Simulation summary

Crystal & Space group & Case & Method & Remark & Result \\
\hline
wurtzite AlN & P6₃mc & Ta atom occupying an Al lattice site, charge 0, spin 1, about C3v symmetry, nucleus: Al with 4 N at 1.87 to 1.91 Å, 3.31 Å from the atom with the most spin, mean of 3 alike & DD-PBE0 on HSE06 geometries & the sign means little, as η is near 1 & quadrupole coupling eQVzz/h of ²⁷Al 2.70 MHz \\
alpha-Al₂O₃ & R-3c & pair made of a C atom occupying an Al lattice site and a Mg atom occupying an Al lattice site, charge +1, spin 1/2, about C1 symmetry, nucleus: Al with 6 O at 1.82 to 1.99 Å, 1.82 Å from the atom with the most spin & HSE & - & quadrupole coupling eQVzz/h of ²⁷Al -3.42 MHz; field-gradient asymmetry η 0.79; net spin on the atom (in its Voronoi cell) -0.007 electrons; net s spin on the atom (in its PAW sphere) -0.003 electrons; net p spin on the atom (in its PAW sphere) -0.006 electrons; net d spin on the atom (in its PAW sphere) -0.001 electrons \\